Simulation summary

Sr4ZnCdO6 [C2/m] / mBEEF / V/N 16.0 Å³/atom
SnGa3Co2 [Fmm2] / DFT-PBEsol / V/N 15.1 Å³/atom
YLiS2 [I41/amd] / DFT (LDA) / V/N 19.2 Å³/atom
Sc8C2N2SeS3 [C2/m] / PET-OMAD-S (machine-learned potential) / V/N 14.6 Å³/atom
NbMoN [P3m1] / MACE-MPA-0 (machine-learned potential) / V/N 12.7 Å³/atom
LaTaGe [P4/nmm] / DFT-r2SCAN / V/N 23.4 Å³/atom
La2Pd4Zn3Hg [C222] / MACE-MPA-0 (machine-learned potential) / V/N 20.6 Å³/atom
VTiNb2O8 [Imm2] / DFT-r2SCAN / V/N 11.1 Å³/atom